DFT results

HSE12s run on FrLuSe2 (11-20) (space group R-3m), 6.2 Å film (remark: doubtful: it includes the strain energy of another functional's geometry) finished: surface energy = 0.52 J m-2
LDA run on PtPd (11-20) (space group P-6m2), 6.8 Å film (remark: doubtful: it includes the strain energy of another functional's geometry) finished: surface energy = 2.44 J m-2
r²SCAN+rVV10+SOC run on Sc3Au2Cu (space group P4/mmm), (110) surface, 4.7 Å film (remark: doubtful: it includes the strain energy of another functional's geometry) finished: surface energy = 1.43 J m-2
r2SCAN run on ScZrZn2 (110) (space group P4/mmm), 4.6 Å film finished: surface energy = 1.63 J m-2
HSE06 run on Ba2AuN (11-20) (space group R-3m), 10.0 Å film finished: surface energy = 0.43 J m-2
BEEF-vdW run on IrAu8 (110) (space group I4/mmm), 6.1 Å film (remark: doubtful: it includes the strain energy of another functional's geometry) finished: surface energy = 0.91 J m-2
SevenNet-0 (machine-learned potential) run on SrCa4O5 (space group C2/m), (010) surface, 6.8 Å film finished: surface energy = 1.19 J m-2
LDA run on MgAgSn (110) (space group F-43m), 18.2 Å film (remark: doubtful: it includes the strain energy of another functional's geometry) finished: surface energy = 0.92 J m-2
mBEEF run on In6GaSn2 (001) (space group C2/m), 10.1 Å film (remark: doubtful: it includes the strain energy of another functional's geometry) finished: surface energy = 0.31 J m-2
HSE06 run on orthorhombic CaVO3 (space group Pnma), (100) surface, 10.6 Å film (remark: doubtful: it includes the strain energy of another functional's geometry) finished: surface energy = -0.01 J m-2
WC run on Ga2GeTe (space group I-42d), (110) surface, 8.4 Å film (remark: doubtful: it includes the strain energy of another functional's geometry) finished: surface energy = 0.59 J m-2
r²SCAN+SOC run on ScPt2In (110) (space group P4/mmm), 21.9 Å film finished: surface energy = 0.91 J m-2